GaInSe2 in R3m / HSE06@PBE / computed lowest direct bandgap 0.947 eV
AlInN2 in P3m1 / DFT (PBEsol) / computed lowest direct bandgap 0.932 eV [measured: Al0.5In0.5N (alloy, wurtzite, P63mc): optical gap = 2.56 eV (film, sputtered on sapphire, degenerate n-type 10^20-10^21 cm-3, Burstein-Moss shifted)]